DFT results

With LDA, we obtain for hexagonal silicon(IV) selenide (space group P6222) a hole mass (harmonic mean over directions) of 0.777 m_e.

Calculations on Pb6HgZnSe8 (space group P2/m) with PBE (remark: doubtful) yield a hole mass (harmonic mean over directions) of 0.497 m_e.

Calculations on Ga3AlO6 (space group Cm) (+1% biaxial strain in the (100) plane, other dimensions held) with PBE+SOC yield a hole mass (harmonic mean over directions) of 3.760 m_e.

With PBEsol, we obtain for orthorhombic Au3PS4 (space group Pmn21) a hole mass (harmonic mean over directions) of 0.650 m_e.

Calculations on orthorhombic zirconium titanate (space group Cmmm) with LDA yield a hole mass (harmonic mean over directions) of 1.881 m_e.

With PBE, we obtain for SnGe2O6 (space group C222) (remark: doubtful) a hole mass (harmonic mean over directions) of 3.639 m_e.

With PBE+D3(BJ), we obtain for hexagonal WMoS4 (space group P-6m2) (+3% biaxial strain in the (0001) plane) a hole mass (harmonic mean over directions) of 0.580 m_e, an energy relative to the unstrained cell of 26.37 meV/atom and a mean in-plane stress, positive in tension of 7.904 GPa.

Calculations on α-NaS (space group P-62m) with PBE yield a hole mass (harmonic mean over directions) of 1.072 m_e.

With PBE, we obtain for trigonal HfSiC2 (space group P3m1) a hole mass (harmonic mean over directions) of 0.862 m_e, a shear modulus (Hill average) of 47.19 GPa, a Young's modulus (Hill average) of 129.3 GPa, an elastic constant C11 of 285.7 GPa and an elastic constant C12 of 94.81 GPa.

With PBEsol, we obtain for tetragonal Hf2SnSiO8 (space group I-4m2) (-4.5% biaxial strain in the (110) plane) a hole mass (harmonic mean over directions) of 3.313 m_e, an energy relative to the unstrained cell of 48.76 meV/atom and a mean in-plane stress, positive in tension of -15.10 GPa.

With PBEsol, we obtain for a 2D sheet of tungsten(IV) selenide a hole mass (harmonic mean over directions) of 0.442 m_e.

Calculations on orthorhombic zinc metasilicate (space group Ibam) (+0.5% uniaxial strain along [010]) with PBEsol yield a hole mass (harmonic mean over directions) of 1.587 m_e, an energy relative to the unstrained cell of 0.027 meV/atom and a uniaxial stress, positive in tension of 0.195 GPa.

With WC, we obtain for a 2D sheet of MnBi2Se2Te2 a hole mass (harmonic mean over directions) of 0.221 m_e and a largest spin moment on one atom of 4.032 μB.

Calculations on HfSi5C6 (space group P3m1) with PBEsol yield a hole mass (harmonic mean over directions) of 0.799 m_e.

Calculations on tetragonal Ba2ZrPbO6 (space group P4/mmm) with PBEsol (remark: doubtful) yield a hole mass (harmonic mean over directions) of 1.129 m_e.

With WC, we obtain for orthorhombic SnSi3O8 (space group Fmm2) (at 1 GPa) (remark: doubtful) a hole mass (harmonic mean over directions) of 1.855 m_e.